Computed values

r²SCAN+rVV10 run on CaNb2O4(010) [Pbcm]/RbAgO(101) [I4/mmm] junction finished: work of separation = 1.61 J m-2, d_min (film–substrate) = 2.24 Å, interface dipole = 0.314 eV
r²SCAN+rVV10 run on CdS(10-10) [P63mc]/Na3OCl(110) [Pm-3m] junction, lattice match 2 finished: work of separation = 0.745 J m-2, d_min (film–substrate) = 2.14 Å, interface dipole = 2.81 eV
r²SCAN+rVV10 run on Au(111) [Fm-3m]/CaMoO4(112) [I41/a] junction (remark: this method failed a lab check: work of separation) finished: work of separation = 0.483 J m-2
r²SCAN+rVV10 run on Zr2Se(100) [Pnnm]/ZrSe3(001) [P21/m] junction (remark: this method failed a lab check: work of separation) finished: work of separation = 1.76 J m-2
r²SCAN+rVV10 run on Pt(100) [Fm-3m]/Ni2B(101) [I4/mcm] junction, lattice match 4 finished: work of separation = 4.63 J m-2, d_min (film–substrate) = 2.08 Å, work function difference (film minus the substrate) = 0.798 eV
r²SCAN+rVV10 run on Rb2O(110) [Fm-3m]/SrTiO3(110) [Pm-3m] junction finished: work of separation = 0.623 J m-2, d_min (film–substrate) = 2.29 Å, interface dipole = -1.66 eV
r²SCAN+rVV10 run on GaS(0001) [P63/mmc]/Bi2Te2S(0001) [R-3m] junction finished: work of separation = 0.209 J m-2, d_min (film–substrate) = 3.67 Å, interface dipole = -0.00332 eV
r²SCAN+rVV10 run on I4/mcm CuAl2(101) on Pm-3m RbAu(110) (remark: this method failed a lab check: work of separation) finished: work of separation = 1.35 J m-2